Calculated properties

At the r2SCAN+U level, TlMnCl3 [R-3c] shows an atomic volume of 25.3 A^3/atom.
According to r2SCAN+U, NiMnCl4 [Fdd2] has a magnetic moment per atom of 0.00 μB/atom.
As measured, KCN (Fm-3m) has a density of 1.5 g/cm³ (298 K). According to r2SCAN meta-GGA, antiferroelectric potassium cyanide has a mass density of 1.60 g/cm³, a formation energy with respect to competing phases of 121 meV atom⁻¹ and an energy of cohesion of 4.79 eV/atom.
At the r2SCAN meta-GGA level, Hf3NiIr2Al3 [P-62m] shows a mass density of 11.90 g/cm³, an energy of cohesion of 6.32 eV/atom and a density of states at the Fermi level of 0.304 per eV per atom.
According to r2SCANh, hafnium tungstate [C2/c, No. 15] has a calculated electronic band gap of 4.51 eV.
In the lab, ZrTiO4 (Pbcn) shows a formation enthalpy of -2024.1 kJ/mol (298 K). At the HSE06 hybrid DFT level, zirconium titanate [C2/m, No. 12] shows a heat of formation of -3.35 eV/atom.
According to r2SCAN+rVV10, Re₃Cl₁₃ [P1, No. 1] has a heat of formation of -0.82 eV/atom.
According to r2SCAN+rVV10, La₂Sb₂AsTe [P4/nmm, No. 129] has a magnetic moment per atom of 0.00 μB/atom.